First-principles data

Crystal  Space group  Method  Result
LaNi2In2  C2/m, monoclinic  r2SCAN  Drude plasma frequency 4.0 eV; square root of the mean-square Fermi velocity 0.48 ×10⁶ m/s; DOS at EF summed over both spin channels 0.55 per eV per atom; electron-phonon coupling strength 0.35; transport electron-phonon coupling constant 0.36; energy below which phonons contribute 50% of the transport coupling constant λtr 12 meV
NiAs-type PtSn  P63/mmc  PBEsol + spin-orbit coupling  Drude plasma frequency 7.0 eV; square root of the mean-square Fermi velocity 1.01 ×10⁶ m/s; DOS at EF summed over both spin channels 0.36 per eV per atom; electron-phonon coupling strength 0.37; transport electron-phonon coupling constant 0.36; energy below which phonons contribute 50% of the transport coupling constant λtr 8.5 meV
PtSbS  P2_13, cubic  r2SCAN  Drude plasma frequency 2.6 eV; square root of the mean-square Fermi velocity 0.31 ×10⁶ m/s; DOS at EF summed over both spin channels 0.54 per eV per atom; electron-phonon coupling strength 0.61; transport electron-phonon coupling constant 0.59; energy below which phonons contribute 50% of the transport coupling constant λtr 15 meV
Ho2NiGe6  Amm2, orthorhombic  r2SCAN  Drude plasma frequency 4.1 eV; square root of the mean-square Fermi velocity 0.77 ×10⁶ m/s; ω_log 12 meV; Allen–Dynes root-mean-square phonon frequency ω2 14 meV; product λ⟨ω²⟩ of electron-phonon coupling strength and mean-square phonon energy 100 meV²; median phonon energy weighted by α²F(ω)/ω 12 meV
V5RuSi2  P-4m2, tetragonal  r2SCAN  Drude plasma frequency 3.0 eV; square root of the mean-square Fermi velocity 0.30 ×10⁶ m/s; DOS at EF summed over both spin channels 0.48 per eV per atom; electron-phonon coupling strength 0.41; transport electron-phonon coupling constant 0.43; energy below which phonons contribute 50% of the transport coupling constant λtr 31 meV
eta-Ti3NiAl2N  -  r2SCAN  Drude plasma frequency 1.6 eV; square root of the mean-square Fermi velocity 0.22 ×10⁶ m/s; ω_log 30 meV; Allen–Dynes root-mean-square phonon frequency ω2 36 meV; product λ⟨ω²⟩ of electron-phonon coupling strength and mean-square phonon energy 230 meV²; median phonon energy weighted by α²F(ω)/ω 29 meV
Sn4P3  R-3m  r2SCAN  Drude plasma frequency 4.8 eV; square root of the mean-square Fermi velocity 0.87 ×10⁶ m/s; DOS at EF summed over both spin channels 0.27 per eV per atom; electron-phonon coupling strength 0.44; transport electron-phonon coupling constant 0.44; energy below which phonons contribute 50% of the transport coupling constant λtr 21 meV
Hf2Al  I4/mcm, tetragonal  r2SCAN  Drude plasma frequency 3.7 eV; square root of the mean-square Fermi velocity 0.34 ×10⁶ m/s; ω_log 12 meV; Allen–Dynes root-mean-square phonon frequency ω2 17 meV; product λ⟨ω²⟩ of electron-phonon coupling strength and mean-square phonon energy 160 meV²; median phonon energy weighted by α²F(ω)/ω 11 meV
ordered LaCuGe0.5Si0.5  P-6m2, hexagonal  r2SCAN  a-axis plasma energy 2.4 eV; c-axis plasma frequency 1.2 eV
Ta5Se2  I4/mmm  PBEsol + spin-orbit coupling  Drude plasma frequency 3.6 eV; square root of the mean-square Fermi velocity 0.39 ×10⁶ m/s; DOS at EF summed over both spin channels 0.60 per eV per atom; electron-phonon coupling strength 0.52; transport electron-phonon coupling constant 0.46; energy below which phonons contribute 50% of the transport coupling constant λtr 15 meV
ErSi (erbium monosilicide)  Cmcm, orthorhombic  r2SCAN  Drude plasma frequency 4.0 eV; square root of the mean-square Fermi velocity 0.54 ×10⁶ m/s; ω_log 19 meV; Allen–Dynes root-mean-square phonon frequency ω2 25 meV; product λ⟨ω²⟩ of electron-phonon coupling strength and mean-square phonon energy 170 meV²; median phonon energy weighted by α²F(ω)/ω 15 meV
ZrPd2Si2  I4/mmm  r2SCAN  Drude plasma frequency 5.5 eV; square root of the mean-square Fermi velocity 0.63 ×10⁶ m/s; ω_log 13 meV; Allen–Dynes root-mean-square phonon frequency ω2 19 meV; product λ⟨ω²⟩ of electron-phonon coupling strength and mean-square phonon energy 190 meV²; median phonon energy weighted by α²F(ω)/ω 13 meV
AlB2-type TaB2  P6/mmm  PBEsol + spin-orbit coupling  Drude plasma frequency 8.9 eV; square root of the mean-square Fermi velocity 0.94 ×10⁶ m/s; ω_log 24 meV; Allen–Dynes root-mean-square phonon frequency ω2 42 meV; product λ⟨ω²⟩ of electron-phonon coupling strength and mean-square phonon energy 1600 meV²; median phonon energy weighted by α²F(ω)/ω 18 meV
LaRhIr  Imma  PBEsol + spin-orbit coupling  Drude plasma frequency 2.5 eV; square root of the mean-square Fermi velocity 0.29 ×10⁶ m/s; DOS at EF summed over both spin channels 0.52 per eV per atom; electron-phonon coupling strength 0.35; transport electron-phonon coupling constant 0.37; energy below which phonons contribute 50% of the transport coupling constant λtr 12 meV
Zr4AlC2  Cmcm  r2SCAN  a-axis plasma energy 4.4 eV; ωp (E ∥ b) 2.9 eV; c-axis plasma frequency 2.5 eV
Sc3InO  Pm-3m  r2SCAN  Drude plasma frequency 3.4 eV; square root of the mean-square Fermi velocity 0.35 ×10⁶ m/s; DOS at EF summed over both spin channels 0.66 per eV per atom; electron-phonon coupling strength 0.35; transport electron-phonon coupling constant 0.37; energy below which phonons contribute 50% of the transport coupling constant λtr 27 meV
ErCo2B2  I4/mmm, tetragonal  r2SCAN  a-axis plasma energy 4.1 eV; c-axis plasma frequency 5.4 eV
D023 ZrAl3  I4/mmm  r2SCAN  Drude plasma frequency 4.5 eV; square root of the mean-square Fermi velocity 0.74 ×10⁶ m/s; DOS at EF summed over both spin channels 0.24 per eV per atom; electron-phonon coupling strength 0.18; transport electron-phonon coupling constant 0.20; energy below which phonons contribute 50% of the transport coupling constant λtr 27 meV
BaZnGa6  P4/mmm, tetragonal  r2SCAN  a-axis plasma energy 6.0 eV; c-axis plasma frequency 3.6 eV
La3Ir2B2N3  I4/mmm, tetragonal  r2SCAN  Drude plasma frequency 3.2 eV; square root of the mean-square Fermi velocity 0.50 ×10⁶ m/s; ω_log 23 meV; Allen–Dynes root-mean-square phonon frequency ω2 38 meV; product λ⟨ω²⟩ of electron-phonon coupling strength and mean-square phonon energy 650 meV²; median phonon energy weighted by α²F(ω)/ω 20 meV
TaW3  P4/mmm, tetragonal  r2SCAN  Drude plasma frequency 6.7 eV; square root of the mean-square Fermi velocity 0.92 ×10⁶ m/s; ω_log 18 meV; Allen–Dynes root-mean-square phonon frequency ω2 20 meV; product λ⟨ω²⟩ of electron-phonon coupling strength and mean-square phonon energy 63 meV²; median phonon energy weighted by α²F(ω)/ω 20 meV
YAlC  Cmcm  r2SCAN  a-axis plasma energy 2.4 eV; ωp (E ∥ b) 2.5 eV; c-axis plasma frequency 3.4 eV
YPdAuSi2  I-4m2, tetragonal  PBEsol + spin-orbit coupling  Drude plasma frequency 5.3 eV; square root of the mean-square Fermi velocity 0.78 ×10⁶ m/s; ω_log 15 meV; Allen–Dynes root-mean-square phonon frequency ω2 22 meV; product λ⟨ω²⟩ of electron-phonon coupling strength and mean-square phonon energy 150 meV²; median phonon energy weighted by α²F(ω)/ω 14 meV
TbPtSn  Pnma  r2SCAN  a-axis plasma energy 3.0 eV; ωp (E ∥ b) 4.7 eV; c-axis plasma frequency 3.4 eV
Mg6Cu16Si7  Fm-3m, cubic  r2SCAN  Drude plasma frequency 4.5 eV; square root of the mean-square Fermi velocity 0.75 ×10⁶ m/s; DOS at EF summed over both spin channels 0.18 per eV per atom; electron-phonon coupling strength 0.22; transport electron-phonon coupling constant 0.22; energy below which phonons contribute 50% of the transport coupling constant λtr 19 meV
Ti3GeO  Cmcm, orthorhombic  r2SCAN  Drude plasma frequency 2.9 eV; square root of the mean-square Fermi velocity 0.30 ×10⁶ m/s; DOS at EF summed over both spin channels 0.48 per eV per atom; electron-phonon coupling strength 0.45; transport electron-phonon coupling constant 0.43; energy below which phonons contribute 50% of the transport coupling constant λtr 28 meV
TiPt8  I4/mmm  r2SCAN  a-axis plasma energy 5.8 eV; c-axis plasma frequency 6.2 eV
SrAg2Ge2  I4/mmm, tetragonal  r2SCAN  Drude plasma frequency 5.3 eV; square root of the mean-square Fermi velocity 0.89 ×10⁶ m/s; DOS at EF summed over both spin channels 0.30 per eV per atom; electron-phonon coupling strength 0.34; transport electron-phonon coupling constant 0.33; energy below which phonons contribute 50% of the transport coupling constant λtr 13 meV
Ge5Te6  R-3m, rhombohedral  PBEsol + spin-orbit coupling  Drude plasma frequency 3.6 eV; square root of the mean-square Fermi velocity 0.49 ×10⁶ m/s; ω_log 8.6 meV; Allen–Dynes root-mean-square phonon frequency ω2 11 meV; product λ⟨ω²⟩ of electron-phonon coupling strength and mean-square phonon energy 80 meV²; median phonon energy weighted by α²F(ω)/ω 9.1 meV
Sc8N5  R-3m  r2SCAN  Drude plasma frequency 3.1 eV; square root of the mean-square Fermi velocity 0.33 ×10⁶ m/s; ω_log 33 meV; Allen–Dynes root-mean-square phonon frequency ω2 39 meV; product λ⟨ω²⟩ of electron-phonon coupling strength and mean-square phonon energy 490 meV²; median phonon energy weighted by α²F(ω)/ω 34 meV
ThPd2Ge2  I4/mmm, tetragonal  r2SCAN  Drude plasma frequency 5.0 eV; square root of the mean-square Fermi velocity 0.66 ×10⁶ m/s; DOS at EF summed over both spin channels 0.42 per eV per atom; electron-phonon coupling strength 0.49; transport electron-phonon coupling constant 0.50; energy below which phonons contribute 50% of the transport coupling constant λtr 8.9 meV
TaCo3Ga2  P-3m1, trigonal  PBEsol  Drude plasma energy ħω_p in the majority-spin channel 2.0 eV; Fermi-level DOS of majority-spin electrons 0.21 per eV per atom; λep for majority-spin carriers 0.27; transport e-ph coupling strength of majority-spin electrons 0.27; ħω_p (minority spin) 0.10 eV; minority-spin DOS at EF 0.011 per eV per atom